## Cd₃Hg₃Se₂Te₄ in P3m1, indium replacing cadmium (next to 3 Se and 1 Te), 1 in 9
PW91 results
remark: doubtful: the moment doesn't fit the electron count, so bands are partly filled on this k-mesh
net spin moment of the cell: 0.556 μB
largest spin moment on one atom: 0.135 μB

## In₂S₃ in R-3
HSE06 results
calculated smallest direct gap: 1.835 eV
experiment: In2S3 (β, tetragonal, spinel type, I41/amd): smallest direct gap 2.03 eV